Q: What does r2SCAN shifted to the HSE06 gap with spin–orbit coupling give for bismuth orthoniobate in I41/a, no. 88?
A: The RI at 589 nm (polarization ⊥ c) is 2.55 and the real part of the refractive index for E ∥ c at 589 nm is 2.41.

Q: What does r2SCAN shifted to the HSE06 gap with spin–orbit coupling give for BaCaBiH in P4/nmm?
A: The RI at 589 nm (polarization ⊥ c) is 3.41 and the real part of the refractive index for E ∥ c at 589 nm is 3.72.

Q: What does r2SCAN shifted to the HSE06 gap with spin–orbit coupling give for H2 K3 Np1 O6 in Pccn, no. 56?
A: The n (E ∥ a, λ = 589 nm) is 1.74, the refractive index along the b axis at 589 nm is 1.78 and the real part of the refractive index for E ∥ c at 589 nm is 1.68.

Task: estimate the r2SCAN+rVV10 shifted to the HSE06 gap result for Y2MoTe3O12 in Pnma.
Answer: n (E ∥ a, λ = 589 nm) 2.07, refractive index along the b axis at 589 nm 2.24 and real part of the refractive index for E ∥ c at 589 nm 2.16